DFT results

When Hf0.5Zr0.5O2:La (Pca2₁, 6.25% cation-site substitution, 1.56% of O sites vacant for charge balance) ((111) film, +2% biaxial strain, one Hf15Zr15La2O63 SQS) is calculated with r2SCAN+rVV10, the La effective coordination number is 6.6, the average bond distance of La to its bonded neighbors is 2.411 angstrom, the Hf effective coordination number is 6.6, the average bond distance of Hf to its bonded neighbors is 2.142 angstrom, the Zr effective coordination number is 6.4 and the average bond distance of Zr to its bonded neighbors is 2.148 angstrom.

When monoclinic (P21/c) ZrO2 with La on 12.5% of the cation sites, Ti on 6.25% of the cation sites and compensating vacancies on 3.12% of the O sites (stress-free, one quasi-random Zr26La4Ti2O62 cell) is calculated with r2SCAN+rVV10, the La effective coordination number is 6.4, the average bond distance of La to its bonded neighbors is 2.394 angstrom, the Zr effective coordination number is 6.5, the average bond distance of Zr to its bonded neighbors is 2.138 angstrom, the Ti effective coordination number is 5.3 and the average bond distance of Ti to its bonded neighbors is 1.968 angstrom.

When the 16-formula-unit anatase TiO2 cell containing 1 substitutional La_Ti and 1 interstitial H_i (Pm-symmetry configuration, lowest in energy of those found, stress σ = 0) is calculated with r2SCAN+rVV10 (remark: not checked against measurements), the effective coordination number (ECoN) of La is 5.9, the largest lanthanum shift from the ideal position is 0.06 angstrom, the largest oxygen shift from the ideal position is 0.76 angstrom, the average length of the bonds to hydrogen is 0.971 angstrom, the shortest H bond length is 0.971 angstrom and the effective coordination number (ECoN) of H is 1.

We ran r2SCAN+rVV10 on polar orthorhombic (Pca21) HfO2 with La on 6.25% of the cation sites and compensating vacancies on 1.56% of the O sites ((111) film at -3% biaxial strain, one quasi-random Hf30La2O63 cell) and found that its La effective coordination number is 6.9, its average bond distance of La to its bonded neighbors is 2.387 angstrom, its Hf effective coordination number is 6.6, its average bond distance of Hf to its bonded neighbors is 2.107 angstrom, its O effective coordination number is 3.3 and its average bond distance of O to its bonded neighbors is 2.111 angstrom.

We ran r2SCAN+rVV10 on P42/nmc-phase Hf0.5Zr0.5O2 with 3.12% La and 3.12% Gd cation substitution, compensated by vacancies on 1.56% of the O sites (zero pressure, one Hf15Zr15LaGdO63 SQS) (remark: the tetragonal cell is distorted, and is tetragonal only on average) and found that its La effective coordination number is 7.6, its average bond distance of La to its bonded neighbors is 2.467 angstrom, its Hf effective coordination number is 6.5, its average bond distance of Hf to its bonded neighbors is 2.128 angstrom, its Zr effective coordination number is 6.7 and its average bond distance of Zr to its bonded neighbors is 2.153 angstrom.

When polar orthorhombic (Pca21) Hf0.5Zr0.5O2 with La on 6.25% of the cation sites and Ta on 6.25% of the cation sites ((001) film, -2% biaxial strain, one Hf14Zr14La2Ta2O64 SQS) is calculated with r2SCAN+rVV10, the La effective coordination number is 6.8, the average bond distance of La to its bonded neighbors is 2.351 angstrom, the Hf effective coordination number is 6.7, the average bond distance of Hf to its bonded neighbors is 2.120 angstrom, the Zr effective coordination number is 6.7 and the average bond distance of Zr to its bonded neighbors is 2.132 angstrom.

When Hf0.5Zr0.5O2:La,F (antipolar Pbca, La = 12.5% of cations, F = 6.25% of anions) (zero pressure, one Hf14Zr14La4O60F4 SQS) is calculated with r2SCAN+rVV10, the La effective coordination number is 7.0, the average bond distance of La to its bonded neighbors is 2.391 angstrom, the Hf effective coordination number is 6.7, the average bond distance of Hf to its bonded neighbors is 2.139 angstrom, the Zr effective coordination number is 6.7 and the average bond distance of Zr to its bonded neighbors is 2.150 angstrom.

When polar orthorhombic (Pca21) HfO2 with La on 6.25% of the cation sites and Nb on 6.25% of the cation sites ((001) film at 0% biaxial strain, one quasi-random Hf28La2Nb2O64 cell) is calculated with r2SCAN+rVV10, the La effective coordination number is 6.8, the average bond distance of La to its bonded neighbors is 2.368 angstrom, the Hf effective coordination number is 6.7, the average bond distance of Hf to its bonded neighbors is 2.133 angstrom, the Nb effective coordination number is 6.4 and the average bond distance of Nb to its bonded neighbors is 2.043 angstrom.